First-principles data

According to rev-vdW-DF2, the reaction MoO2(CH3C(O)CC(CH3)O)(acac)* → MoO2(acac)* + CH3C(O)CC(CH3)O* on Mo(110) (acac: acetylacetonate) (remark: the barrier may be too low, as DFT didn't follow the whole path; the barrier may be far too high, as the path may not begin at the reactant's lowest pose) has a Mo-O distance in the transition state (breaking bond) of 3.18 Å, a magnitude of the transition state's imaginary frequency (rigid slab) of 42 cm-1, a net Bader charge on the adsorbate in the transition state of -4.11 e and a zero-point correction to the forward barrier of -0.02 eV.